DFT results

compound & space group & theory & highest lattice vibrational frequency [cm-1] & highest Γ-point LO phonon wavenumber [cm-1] & mean vibrational frequency [cm-1] & Debye temperature from the mean phonon frequency [K] & width of the largest phonon bandgap [cm-1] & zero-point energy (ZPE) [meV/atom] \\
\hline
monoclinic SrAgF4 & C2/m & DFT (r2SCAN) & 469 & 469 & 219 & 421 & 17 & 40.8 \\